Calculated properties

## CoAlGe in Pnma, (212) facet, spin-paired calculation
r2SCAN results
specific surface energy: 1.38 J/m2

## Zr3Pt2CuInSn2 in Imm2, (021) facet
r2SCAN results
remark: may be polar
specific surface energy: 1.83 J/m2

## lanthanum monoarsenide in Pm-3m, (211) facet
r²SCAN+rVV10 results
remark: perhaps lowered by a distortion
specific surface energy: 0.77 J/m2

## LaFe9Si4 in I4/mcm, (211) facet
r2SCAN results
specific surface energy: 1.96 J/m2

## HfZrC in P3m1, (01-13) facet
r2SCAN results
specific surface energy: 1.95 J/m2

## BeGa2SiAs4 in I-4, (121) facet
r2SCAN results
specific surface energy: 0.99 J/m2

## KCu2Au3 in P6/mmm, (10-10) surface
r²SCAN+rVV10 results
specific surface energy: 1.02 J/m2

## NiRu8Zn7Sb8 in Fm-3m, (211) facet, spin-paired calculation
r²SCAN+rVV10 results
specific surface energy: 1.64 J/m2

## RaSc2Os in R-3m, (0001) facet
r2SCAN results
specific surface energy: 0.42 J/m2

## Rb2NaCrF6 in Fm-3m, (210) facet
r²SCAN+U results
specific surface energy: 0.58 J/m2

## Rb6PtTe2 in Immm, (051) facet
r²SCAN+rVV10 results
specific surface energy: 0.23 J/m2

## CaLaGe3 in Cmcm, (111) surface
r2SCAN results
specific surface energy: 0.63 J/m2

## AgZnAl in P-3m1, (10-10) facet
r2SCAN results
specific surface energy: 0.76 J/m2

## TiB4 in C2/m, (001) surface
r2SCAN results
specific surface energy: 0.52 J/m2

## Ti2Pd2Pt in Cmcm, (010) facet
r2SCAN results
specific surface energy: 1.68 J/m2

## ZnTi2O4 in R3m, (0001) facet
r2SCAN results
specific surface energy: 1.28 J/m2

## hafnium molybdate in P213, (111) facet
r2SCAN results
specific surface energy: 0.58 J/m2

## hexagonal ZrRuAs, (20-21) facet
r2SCAN results
specific surface energy: 1.59 J/m2

## RhSnBr5 in P21, (100) surface
r2SCAN results
specific surface energy: 0.03 J/m2

## WFeSi in Pnma, (012) surface
r2SCAN results
specific surface energy: 2.28 J/m2

## Hf2TiW3 in P63/mmc, (10-10) facet
r2SCAN results
specific surface energy: 2.76 J/m2

## TiCr2 in Fd-3m, (110) facet, spin-paired calculation
r2SCAN results
specific surface energy: 3.29 J/m2

## NiAs-type IrSn in P63/mmc, (21-30) surface
r2SCAN results
specific surface energy: 1.56 J/m2

## InAl2P3 in Cc, (010) surface
r2SCAN results
specific surface energy: 0.88 J/m2